Crystal; Symmetry; Method; Density of states within about 0.2 eV of the Fermi level [states/eV per atom]
Cu2SnS3; Imm2; r2SCAN+SOC; 0.044